Computed values

With HSE06 hybrid DFT, we obtain for CoAsTe (P213, cubic) a computed band-gap energy of 1.03 eV. Calculations on lead thiosilicate (Pb2SiS4) (P21/c, monoclinic) with r²SCAN+rVV10 yield a bulk elastic modulus of 22 GPa. With r²SCAN+rVV10, we obtain for InSnTe2 (R-3m, rhombohedral) a modulus of elasticity in shear of 18 GPa and a modulus of elasticity of 48 GPa. With r2SCAN meta-GGA, we obtain for the (411) face of PtGa4 (Im-3m, cubic) an E_surf of 0.09 J/m2. Calculations on LiMgMn2GeAs (Pmm2) with r2SCAN meta-GGA yield an average volume per atom of 18.9 Å³/atom. With r2SCAN meta-GGA, we obtain for ScMg3Pt4 (Pmma, orthorhombic) a bulk elastic modulus of 138 GPa. Calculations on Sc2HfO5 (C2/m, monoclinic) with r2SCAN meta-GGA yield a theoretical density of 5.42 g/cm³, an energy relative to competing phases of 122 meV/atom and an E_coh per atom of 7.30 eV per atom. Calculations on TiNb2C3 (P-3m1, trigonal) with isotropic Eliashberg theory in PBEsol yield an isotropic Eliashberg Tc of 5.5 K. Calculations on YBi7Ti6O24 (P1) with Meep, on r²SCAN with the gap of HSE06 yield a flat-lens zone efficiency η under 633 nm illumination of 51 %. With HSE06 hybrid DFT, we obtain for LiSiC (P63/mmc, hexagonal) an E_form of -0.12 eV per atom. Calculations on ThSnNSeI (P4/nmm, tetragonal) with HSE06 hybrid DFT yield an average volume per atom of 30.4 Å³/atom. Calculations on beta-NaFeO2-type lithium thiogallate with HSE06 hybrid DFT yield a net magnetization of 0.00 μB per atom. With r²SCAN+rVV10, we obtain for AgAl3Sb2Te2 (Pmc21, orthorhombic) a bulk elastic modulus of 53 GPa. With r²SCAN+U, we obtain for MnZr(BO3)2 (R-3, rhombohedral) (temperature: 300) a four-phonon scattering fraction for heat-carrying modes at room temperature from the Boltzmann transport equation with r2SCAN+U of 5.1 % and a Λ50 (r2SCAN+U phonon BTE, 300 K) of 23.1 nm. Calculations on MgHgTe2 (R3m) with HSE06 hybrid DFT yield a computed band-gap energy of 1.03 eV. Calculations on HgGa2P3H3Te (Cmc21) with HSEsol yield an E_form of -0.22 eV per atom. With r²SCAN+rVV10 with independent particles and HSE06's gap, at long wavelengths, we obtain for Na3Nb3MoTe8 (P63/mmc) an independent-particle birefringence Δn in the long-wavelength limit of 0.825 and an index of refraction n(λ → ∞) at the independent-particle level of 3.57. Calculations on GaAl2C (P-3m1, trigonal) with r2SCAN meta-GGA yield a current spin polarization (I_maj − I_min)/(I_maj + I_min) of 0.00 %, a smallest principal value of the plasma frequency tensor of 0.77 eV, a highest Drude plasma frequency along any direction of 7.64 eV, a resistivity–MFP product of 16.8 10⁻¹⁶ Ω m², a best-axis resistivity scaling figure of merit ρ0 × λ of 11.3 10⁻¹⁶ Ω m² and a root-mean-square band velocity at EF of 13.33 10⁵ m/s. With r2SCAN meta-GGA, we obtain for LaHfN2 (Fd-3m) an average volume per atom of 14.4 Å³/atom. Calculations on the (01-15) face of RbSn2P2 (R-3m, rhombohedral) with r2SCAN meta-GGA yield an E_surf of 0.38 J/m2. With r²SCAN+rVV10, we obtain for digallium pentatelluride (Ga2Te5) (I4/m, tetragonal) a net magnetization of 0.00 μB per atom. Experiment gives CdF2 (cubic fluorite, Fm-3m) a band gap of 8.0 eV. With HSE06 hybrid DFT, we obtain for cadmium fluoride (CdF2) (P42/mnm, tetragonal) a computed band-gap energy of 4.97 eV. With r2SCAN meta-GGA, we obtain for ordered Na0.5Li0.5SbSe2 (R-3m, rhombohedral) a theoretical density of 4.99 g/cm³ and an E_coh per atom of 2.94 eV per atom. Calculations on In2Ga2SiTe4 (P-4, tetragonal) with r²SCAN+rVV10 yield an E_form of -0.33 eV per atom. Calculations on Cs2InSb2 (Pnma, orthorhombic) with r²SCAN+rVV10 yield an average volume per atom of 44.2 Å³/atom. Calculations on Ca2CdTe3 (P-3m1, trigonal) with r2SCAN meta-GGA yield a modulus of elasticity in shear of 21 GPa and a modulus of elasticity of 55 GPa. With r2SCAN meta-GGA, we obtain for the (010) face of Be3SiAs2Se2 (Pmc21, orthorhombic) an E_surf of 0.47 J/m2. With r2SCAN meta-GGA, we obtain for Sc3Mg10N2 (R-3m, rhombohedral) (spin-orbit: if heavy) a r2SCAN square-wire resistivity ρ (w = 8 nm, T = 300 K, any SOC correction included) of 21.2 μΩ-cm and a phonon-limited resistivity–density product at room temperature of 33.2 μΩ cm g/cm³. With r2SCAN meta-GGA, we obtain for MnSb7 (R-3m, rhombohedral) an imaginary part of the interband dielectric function averaged over 800–2500 nm of 99.9, a mean absorption cross section per unit volume of a small sphere in water at wavelengths from 700 to 1350 nm of 1.4 μm² per μm³ and a mean absorption cross section per unit volume of a small sphere in water at wavelengths from 400 to 700 nm of 5.1 μm² per μm³. With r²SCAN+rVV10, we obtain for Sr2PaP3 (C2/c, monoclinic) a lowest zone-centre optical mode frequency of 84 1/cm, a highest phonon frequency at Γ with the non-analytical term correction of 319 1/cm and an average frequency of the IR-active modes of 145 1/cm. With rev-vdW-DF2, we obtain for (NO)(SO2)(BF4) (P-1, triclinic) an average volume per atom of 15.5 Å³/atom. Calculations on SrCaAgInAs2H2 (Pmna) with HSE06 hybrid DFT yield a computed smallest direct band-gap energy Eg,dir of 1.58 eV.